First-principles data

crystal & symmetry & theory & result \\
\hline
monoclinic C12H10N2PtS2 & No. 15 & r2SCAN+rVV10 & number of electrons in occupied 2p states per N atom 3.1; occupied N 2p band center relative to the valence band maximum -6.40 eV; number of electrons in occupied 1s states per H atom 0.6; occupied H 1s band center relative to the valence band maximum -7.16 eV; number of electrons in occupied 5d states per Pt atom 8.5; occupied Pt 5d band center relative to the valence band maximum -3.05 eV \\
tetragonal Np2Pt2In & No. 127 & DFT (r2SCAN) & number of electrons in occupied 6d states per Np atom 2.3; centre of gravity of the occupied Np 6d states with respect to the Fermi energy -3.11 eV; number of electrons in occupied 5f states per Np atom 4.1; centre of gravity of the occupied Np 5f states with respect to the Fermi energy -0.89 eV; number of electrons in occupied 5d states per Pt atom 8.8; centre of gravity of the occupied Pt 5d states with respect to the Fermi energy -3.67 eV \\
tetragonal Ba2IrPd3Sb4 & No. 115 & DFT (r2SCAN) & number of electrons in occupied 5p states per Ba atom 6.0; centre of gravity of the occupied Ba 5p states with respect to the Fermi energy -13.55 eV; number of electrons in occupied 5d states per Ir atom 8.3; centre of gravity of the occupied Ir 5d states with respect to the Fermi energy -2.37 eV; number of electrons in occupied 4d states per Pd atom 9.4; centre of gravity of the occupied Pd 4d states with respect to the Fermi energy -3.26 eV \\
cubic Zr6In2H & No. 225 & DFT (r2SCAN) & number of electrons in occupied 1s states per H atom 1.1; centre of gravity of the occupied H 1s states with respect to the Fermi energy -6.41 eV \\